DFT results

Within HSE06, InGa₄P₃Sb₂ in R3m is found to have an atomic volume of 24.7 Å^3/atom.